Calculated properties

Formula; Space group; Case; Theory; Result
Y3Sc2AlN6; P3m1; +2.4% uniaxial strain along [11-20]; PET-OMat-S (machine-learned potential); volume 13 Å³ per atom
Ti3TaSi4; Pmmm, #47; (001) in-plane biaxial strain of +1.5%; DFT-PBE; density of states within about 0.2 eV of the Fermi level 0.615 states/eV per atom